Crystal  Symmetry  Case  Theory  Remark  Result
amorphous InGaZnO4 with 6.9 OH groups/nm²  -  O atom (in C6H15O3Si; bonded to C and Si; accepting an H bond from O; one of 2 alike) of the adsorbed product of the step O-H* + Si(OEt)4 → O-Si(OEt)3* + EtOH, coverage 0.86 per nm²  HSE06 ΔSCF on r2SCAN+rVV10 geometries  not checked against measurements; one small patch, and a learned potential made the glass; the surface is metastable, as it has a lower form; the product may have lower forms  core-level O 1s binding-energy shift (relative to O bonded to C and Si in gaseous Si(OEt)4) -0.40 eV
α-quartz SiO2  P3221  C on Si's site next to interstitial O, charge 0, atom: O with 1 C at 1.41 Å and 1 O at 1.46 Å, part of the defect  HSE06 ΔSCF on r2SCAN geometries  such values missed their lab check  core-level O 1s binding-energy shift (relative to the perfect crystal) 1.71 eV
a-In-Ga-O (cation ratio In:Ga = 1:2)  -  O atom (neighbours Ga at 1.98 Å (which has 5 O), In at 2.13 Å (5 O), Ga at 2.14 Å (6 O), In at 2.22 Å (6 O)), defect-free, quenched sample 2  r2SCAN ΔSCF  not checked against measurements; a learned potential made the glass  core-level O 1s binding-energy shift (relative to its element's mean in the defect-free film) -0.03 eV
In-Ga-Zn oxide (amorphous, 2:1:1 metal atomic ratio)  -  O atom (of a hydroxyl; neighbours Zn at 2.02 Å (which has 4 O), Zn at 2.09 Å (5 O), In at 2.17 Å (6 O); H at 0.996 Å; 1.0 Å from the defect) at interstitial H (charge +1; as a hydroxyl; nearest metals Zn at 2.4 Å, In at 2.6 Å, Zn at 2.6 Å, Ga at 2.7 Å and In at 2.8 Å)  HSE06 ΔSCF on r2SCAN geometries  a learned potential made the glass; includes a lasting rearrangement of the glass; without the cell's charged background, about 0.2 eV higher per unit of positive charge  core-level O 1s binding-energy shift (relative to its element's mean in the defect-free film) 1.04 eV